Calculations on Sr$_2$RuGa [R3m] (at 4.5 GPa) with HSEsol (remark: without LO-TO splitting) yield an ω$_{max}$(Γ) of 278 cm^-1.